{"formula": "(110) Fe2MnSi surface", "sg": "Fm-3m", "xc": "r2SCAN", "O adsorption energy (r2SCAN) [eV]": -1.561}
{"formula": "(0001) MnPtAl surface", "sg": "P6_3/mmc", "case": "slab: large", "xc": "r2SCAN", "O adsorption energy (r2SCAN) [eV]": 0.914}
{"formula": "(010) ZrFeCo surface", "sg": "Imma", "xc": "r2SCAN", "O adsorption energy (r2SCAN) [eV]": -2.751}
{"formula": "(0001) Pt2S3 surface", "sg": "R-3m", "xc": "r2SCAN", "O adsorption energy (r2SCAN) [eV]": 1.61, "r²SCAN adsorption energy of OH [eV]": 1.94, "r2SCAN adsorption energy of O relative to that of OH [eV]": -0.34}
{"formula": "(01-18) Zr3NbC4 surface", "sg": "R-3m", "case": "slab: large", "xc": "r2SCAN", "O adsorption energy (r2SCAN) [eV]": -0.27}
{"formula": "(112) MnNi5P surface", "sg": "P4/mmm", "case": "slab: large", "xc": "r2SCAN", "O adsorption energy (r2SCAN) [eV]": -0.45}
{"formula": "Y2Zr3Ge4", "sg": "P21/c", "case": "(100) surface", "xc": "r2SCAN", "O adsorption energy (r2SCAN) [eV]": -2.542}
{"formula": "(131) PrCuGe2 surface", "sg": "Cmcm", "case": "slab: large", "xc": "r2SCAN", "O adsorption energy (r2SCAN) [eV]": -0.75}
{"formula": "(001) CsCaFe4P4 surface", "sg": "P4/mmm", "xc": "r2SCAN", "O adsorption energy (r2SCAN) [eV]": -0.55, "N adsorption energy (r2SCAN) [eV]": 0.79, "E_ads(N) − E_ads(O) (r2SCAN) [eV]": 1.341}
{"formula": "(001) YZrGe surface", "sg": "P4/nmm", "case": "slab: large", "xc": "r2SCAN", "O adsorption energy (r2SCAN) [eV]": -1.289}
{"formula": "(103) SrNi2Ge2 surface", "sg": "I4/mmm", "xc": "r2SCAN", "O adsorption energy (r2SCAN) [eV]": -0.86, "N adsorption energy (r2SCAN) [eV]": 0.45, "E_ads(N) − E_ads(O) (r2SCAN) [eV]": 1.313}
{"formula": "(010) HfGaGe surface", "sg": "Cmcm", "xc": "r2SCAN", "O adsorption energy (r2SCAN) [eV]": -0.73}